{"formula": "(010) face of orthorhombic NiSi (Pnma, b shortest), initially bare, with nitrogen adsorbed at an areal density of 3.5 atoms nm⁻²", "case": "in-plane supercell area: 1.13 nm2", "xc": "r2SCAN+rVV10", "remark": "a rebuilt layer, which a real surface needn't reach; the starting surface has a lower form", "number of broken back bonds in the cell": 8}
{"formula": "Rh(111) surface carrying 5.4 adsorbed oxygen atoms per nm², with no termination before adsorption", "case": "in-plane supercell area: 0.75 nm2", "xc": "r2SCAN+rVV10", "remark": "r2SCAN+rVV10's magnetism here may be an artefact", "number of broken back bonds in the cell": 0}
{"formula": "Si(111) with a full OH monolayer on the surface Si atoms, after 2.6 nm⁻² of the OH have been replaced by F", "case": "in-plane supercell area: 1.15 nm2", "xc": "r2SCAN+rVV10", "number of broken back bonds in the cell": 0}
{"formula": "SnO2(110) (rutile), originally bare, carrying 9.3 adsorbed H per nm²", "case": "in-plane supercell area: 1.29 nm2", "xc": "r2SCAN+rVV10", "remark": "a rebuilt layer, which a real surface needn't reach; sensitive to the slab's thickness", "number of broken back bonds in the cell": 14}
{"formula": "β-Si3N4(10-10) with 4.5 NH2 and 4.5 NH per nm², after adsorbing 0.8 HCl per nm²", "case": "1.32 nm² cell", "xc": "r2SCAN+rVV10", "number of broken back bonds in the cell": 0}
{"formula": "Ge(100)-(2×1) slab, one OH plus one H per dimer, every OH on the same row side, after F substitution of 1.6 OH per square nanometre", "case": "in-plane supercell area: 1.28 nm2", "xc": "r2SCAN+rVV10", "number of broken back bonds in the cell": 0}
{"formula": "(0001)-oriented α-quartz SiO2 with 2 F in place of each of 3.5 O atoms per nm² of its originally bare, siloxane-bridged surface", "case": "in-plane supercell area: 1.44 nm2", "xc": "r2SCAN+rVV10", "remark": "a rebuilt layer, which a real surface needn't reach", "number of broken back bonds in the cell": 12}